Computed values

Crystal	Case	Method	Remark	Result
Si(100)-(2×1), with one F on each dimer atom	etch step (*Si)2(*SiF)SiF + CF2(g) → (*Si)2SiF-CF2-*SiF (CF2 inserting into the Si-Si dimer bond), 1.18 nm² cell	RPBE//r2SCAN+rVV10	not checked against measurements	adsorption energy before reaction (negative if bound) 0.13 eV; reaction energy (from the separated reactants to the product) -1.79 eV
H-passivated 4H-SiC(000-1)	reaction SiHCl(g) + H* → SiH2Cl* (insertion in a surface bond) at a surface C atom, 0.98 nm² slab cell	ωB97M-V//r2SCAN+rVV10	not checked against measurements	adsorption energy before reaction (negative if bound) -0.33 eV; reaction energy (from the separated reactants to the product) -2.49 eV
surface-fluorinated monoclinic HfO2(-111) (F coverage: 18.3 atoms/nm²)	ligand transfer F* + AlCl(CH3)2 → CH3* + AlFCl(CH3), which hands CH3 to a top Hf atom (originally bonded to 5 F and 3 O; already with 1 CH3 in place of as many F), lateral cell area of 1.31 nm²	HSE06-D3(BJ)//r2SCAN+rVV10	not checked against measurements; the starting surface has a lower form; the surface is metastable, as it has a lower form	adsorption energy before reaction (negative if bound) -1.66 eV; reaction energy (from the separated reactants to the separated products, in the surface's lowest form found) 0.66 eV
amorphous SiO2 with 4.1 OH per nm²	reaction O-H* + SiHCl3 → O-SiHCl2* + HCl (first ligand exchange), 1.45 nm² cell	r2SCAN+rVV10	not checked against measurements; one patch of a glass that a learned potential made	adsorption energy before reaction (negative if bound) -0.63 eV; reaction energy (from the separated reactants to the separated products) -0.26 eV; reaction energy (from the separated reactants to the separated products, at the best site found) -0.56 eV; reaction energy (from the separated reactants to the adsorbed products, before desorption) -0.65 eV; desorption energy of the gaseous product 0.39 eV
fluorinated β-Ga2O3(010) with 11.6 F/nm²	ligand transfer F* + BCl3 → Cl* + BFCl2, which hands Cl to a top Ga atom (originally bonded to 3 F and 2 O; already with 1 Cl in place of as many F), lateral cell area of 1.37 nm²	r2SCAN+rVV10	not checked against measurements; the surface is metastable, as it has a lower form	adsorption energy before reaction (negative if bound) -1.31 eV
H-covered Ge(110) with one adatom bound to each topmost Ge	etch step (*Ge)(*GeH)2GeF + H2O(g) → (*Ge)(*GeH)GeF(OH) + *GeH2 (H2O breaking the Ge-Ge chain bond), periodic slab with a lateral area of 1.36 nm²	r2SCAN+rVV10	not checked against measurements	adsorption energy before reaction (negative if bound) -0.32 eV; reaction energy (from the separated reactants to the product) 0.67 eV
β-Si3N4(0001) surface with 6.0 NH2 and 6.0 NH groups per nm²	etch step (*N)2(*NH)Si(NH2) + HF(g) → (*N)(*NH)SiF(NH2) + *NH (HF breaking the Si-N back bond (to *N)), lateral cell area of 1.50 nm²	rev-vdW-DF2//r2SCAN+rVV10	not checked against measurements	adsorption energy before reaction (negative if bound) -0.73 eV
2×1-reconstructed Si0.5Ge0.5(100) surface, one H per dimer atom	etch step (*Ge)(*GeH)(*Si)SiH + HF(g) → (*Ge)(*GeH)(*Si)SiF + H2(g) (HF replacing H), starting geometry around one Si atom: bonds of 1.49 Å (Si-H), 2.36 Å (Si-Si), 2.40 and 2.45 Å (Si-Ge), in a cell of 1.22 nm²	RPBE//r2SCAN+rVV10	not checked against measurements; one random arrangement of the alloy	adsorption energy before reaction (negative if bound) 0.04 eV; reaction energy (from the separated reactants to the separated products) -0.87 eV; reaction energy (from the separated reactants to the adsorbed products, before desorption) -0.84 eV; desorption energy of the gaseous product -0.03 eV
hydroxyl-covered α-Al2O3(0001) surface bearing 15.3 bridging OH groups nm⁻²	reaction (O)2AlCl* + H2O → (O)2Al(OH)* + HCl (co-reactant's ligand exchange; following O-H* + AlCl3 → O-AlCl2* + HCl and then O-H* + O-AlCl2* → (O)2AlCl* + HCl; the grafted Al is bonded to two O and one OH of the surface), 1.37 nm² slab cell	r2SCAN+rVV10	not checked against measurements	adsorption energy before reaction (negative if bound) -0.69 eV; reaction energy (from the separated reactants to the separated products) 0.55 eV; reaction energy (from the separated reactants to the adsorbed products, before desorption) -0.16 eV; desorption energy of the gaseous product 0.71 eV
fluorinated (10-10)-oriented wurtzite ZnO, fluorine areal density 11.9×10¹⁴ cm⁻²	ligand transfer F* + Sn(acac)2 → acac* + SnF(acac), which hands acac to a top Zn atom (originally bonded to 4 F and 1 O), lateral cell area of 1.34 nm²	rev-vdW-DF2//r2SCAN+rVV10	not checked against measurements; the surface is metastable, as it has a lower form	adsorption energy before reaction (negative if bound) -1.37 eV; reaction energy (from the separated reactants to the adsorbed products, before desorption) -1.79 eV; reaction energy (from the separated reactants to the separated products, in the surface's lowest form found) -0.75 eV